Fe2 V1 Zn1 in Fm-3m, cubic was studied in r2SCAN, where its first-neighbor distance r(Fe–Zn) equals 2.54 Å and its first-neighbor distance r(V–Fe) equals 2.54 Å. Ba5 Cl1 O15 Re3 in P6_3cm, hexagonal was studied in r2SCAN, where its stiffness coefficient c11 equals 94.5 GPa, its stiffness coefficient c12 equals 41.2 GPa, its stiffness coefficient c13 equals 40.9 GPa, its stiffness coefficient c33 equals 86.3 GPa and its stiffness coefficient c44 equals 21.7 GPa. Within HSE06, Br5 Ca1 Cu1 Na2 in Cmc2_1, orthorhombic is found to have a calculated Eg^dir of 3.64 eV and a calculated band gap in the presence of spin-orbit coupling of 3.63 eV. La1 Ru1 Si1 in P4/nmm, tetragonal was studied in r2SCAN, where its Ru quadrupolar coupling constant CQ (absolute value) equals 49.7 MHz, its highest Ru NQR frequency equals 14.9 MHz, its electric field gradient Vzz at Si equals 0.07 ×10²¹ V/m² and its EFG asymmetry parameter η at the Si site equals 0.00. F3 Y1 in P6_3/mmc, hexagonal was studied in r2SCAN, where its E_hull equals 67 meV atom⁻¹, its E_coh equals 6.11 eV/atom and its mass per unit volume equals 5.25 g/cm³. Experiment gives F3 Y1 (Pnma) a cohesive energy of 6.14 eV per atom (heats of formation). Experiment gives F3 Y1 (orthorhombic F3 Y1 type, Pnma) a density of 5.069 g/cm³ (X-ray density, X-ray diffraction). MnFe2Cl6 in Ibam was studied in r²SCAN+U+rVV10, where its electric field gradient Vzz at Mn equals 0.26 ×10²¹ V/m², its EFG asymmetry parameter η at the Mn site equals 0.74, its Mn quadrupolar coupling constant CQ (absolute value) equals 2.06 MHz, its highest Mn NQR frequency equals 0.569 MHz, its electric field gradient Vzz at Fe equals 12.0 ×10²¹ V/m² and its EFG asymmetry parameter η at the Fe site equals 0.02. Within r2SCAN, Ca2PdGa2 in C2/m is found to have an avg. Bader charge (Ca) of 1.35 e, an avg. Bader charge (Pd) of -1.22 e and an avg. Bader charge (Ga) of -0.74 e. Cu4 In2 Mn1 Sc1 in P4/mmm, tetragonal was studied in r2SCAN, where its average volume per atom equals 15.5 Å3/atom. C1 Ge2 Pu2 Tc2 in C2/m, monoclinic was studied in r2SCAN, where its occupied Ge 4s band center relative to the Fermi level equals -9.11 eV, its occupation n_4p per Ge atom equals 2.7, its occupied Ge 4p band center relative to the Fermi level equals -3.10 eV, its occupation n_2p per C atom equals 3.0 and its occupied C 2p band center relative to the Fermi level equals -3.95 eV. Within HSE06, Ba1 F6 In1 Mo1 in P-3, trigonal is found to have a largest absolute integrated magnetization in any Mo atomic sphere of 1.74 μ_B. Within r²SCAN+rVV10, As2 Eu4 O1 in I4/mmm, tetragonal is found to have a reflectance dip wavelength of 700 nm and a reflectance at the local minimum of the reflection spectrum of 23 %. Within r²SCAN+rVV10, CsTmCdTe3 in Cmcm is found to have a hole effective mass along the a axis of 0.21 m₀, a mh* (∥ c) of 0.96 m₀ and a b-axis hole effective mass of 2.5 m₀. Within r²SCAN shifted to the HSE06 gap, K1 Li3 Pa2 S6 in C2/m, monoclinic is found to have a n (λ = 589 nm, E at 34° to c) of 2.21, a real part of the refractive index at 589 nm with the electric field 43° off the a axis of 2.63 and a nb(589 nm) of 3.09. TmPt2 in Fd-3m was studied in r2SCAN, where its shortest Pt–Pt bond length equals 2.68 Å and its first-neighbor distance r(Tm–Pt) equals 3.14 Å. Within r²SCAN+rVV10, LiH2Cl in Amm2 is found to have an E_hull of 74 meV atom⁻¹, an E_coh of 2.89 eV/atom and a mass per unit volume of 1.10 g/cm³. Ca2 Mn1 Nb2 O8 in C2/c, monoclinic was studied in r²SCAN+U, where its occupation n_3d per Mn atom equals 5.1, its centroid of the occupied Mn 3d PDOS (E_VBM = 0) equals -2.29 eV, its occupation n_4d per Nb atom equals 2.5, its centroid of the occupied Nb 4d PDOS (E_VBM = 0) equals -4.49 eV, its occupation n_2p per O atom equals 5.0 and its centroid of the occupied O 2p PDOS (E_VBM = 0) equals -3.13 eV.